[PBE] C15 CaIr2 (space group Fd-3m, #227) (remark: doubtful: it includes the strain energy of another functional's geometry): E_form = -0.39 eV/atom
[PET-OMAD-S (machine-learned potential)] TaNbCTe (space group Imm2): E_form = -0.05 eV/atom
[LDA] hexagonal InGaO3 (space group P63/mmc, #194): E_form = -2.10 eV/atom
[PET-OMat-S (machine-learned potential)] ordered AgGaSe0.5S0.5Te (space group P3m1, #156), 2 + 2 superlattice: E_form = -0.14 eV/atom
[PET-OMat-S (machine-learned potential)] LiCdB2 (space group P-3m1, #164), 4 + 4 superlattice: E_form = 0.22 eV/atom
[TPSS] ordered ZrTa0.5Nb0.5N2 (space group Cm, #8), 1 + 1 superlattice (remark: doubtful: it includes the strain energy of another functional's geometry): E_form = -1.45 eV/atom
[PET-OMat-S (machine-learned potential)] SrPdPt (space group P-4m2), 2 + 2 superlattice: E_form = -0.75 eV/atom
[r2SCAN] WAlB MAB phase: E_form = -0.33 eV/atom
[PBEsol] CoCuAs2P2 (space group P-1, #2), 2 + 2 superlattice (remark: doubtful: it includes the strain energy of another functional's geometry): E_form = -0.18 eV/atom
[r2SCAN+rVV10] NbS2, sheet: E_form = -1.16 eV/atom
[r2SCAN] PbSnSSe (space group R3m): E_form = -0.55 eV/atom
[r2SCAN] YScAlInN4 (space group Pm, #6), 2 + 2 superlattice: E_form = -1.26 eV/atom
[PET-OMat-S (machine-learned potential)] CoNiSi2Ge2 (space group P4mm, #99), 1 + 1 superlattice: E_form = -0.28 eV/atom
[PBE+D3(BJ)+SOC] Ag2Cu4SnAu (space group P3m1, #156), 1 + 1 superlattice (remark: doubtful: it includes the strain energy of another functional's geometry): E_form = 0.18 eV/atom
[PBEsol+D3(BJ)] cubic BaSnO3 (space group Pm-3m) (remark: doubtful: it includes the strain energy of another functional's geometry): E_form = -2.42 eV/atom
[r2SCAN] rhombohedral BiFeO3 (space group R3c, #161) (remark: not the ground state; doubtful: it includes the strain energy of another functional's geometry): E_form = -1.43 eV/atom
[PBEsol] PtPdSi2 (space group P21/m) (remark: doubtful: it includes the strain energy of another functional's geometry): E_form = -0.68 eV/atom
[PBEsol] ordered Ga0.5Al0.5Sb (space group P-4m2, #115) (remark: doubtful: it includes the strain energy of another functional's geometry): E_form = -0.12 eV/atom
[r2SCAN+rVV10] ordered Mo0.5W0.5GeSi (space group P4mm, #99), 2 + 2 superlattice (remark: doubtful: it includes the strain energy of another functional's geometry): E_form = -0.19 eV/atom
[revTPSS] NbSiC2 (space group P63mc) (remark: doubtful: it includes the strain energy of another functional's geometry): E_form = 0.07 eV/atom
[PBEsol] ordered NiP0.5As0.5 (space group P-6m2, #187): E_form = -0.39 eV/atom
[PBE] ordered InAs0.25P0.25Sb0.5 (space group P-42m, #111), 1 + 1 superlattice: E_form = -0.14 eV/atom
[PW91] Fe2Pt4CuNi (space group Pmma, #51), 2 + 2 superlattice (remark: doubtful: it includes the strain energy of another functional's geometry): E_form = -0.22 eV/atom
[PBEsol] Ga6P5As (space group Cm, #8): E_form = -0.39 eV/atom